Computed values

crystal  space group  method  result  experiment
hexagonal YInO3  P63cm  PBEsol  electronic permittivity 4.49  -
Cd4As2I3  Pa-3  PBE  lattice constant a 13.293 Å  a = 12.993 Å (single crystal, X-ray diffraction)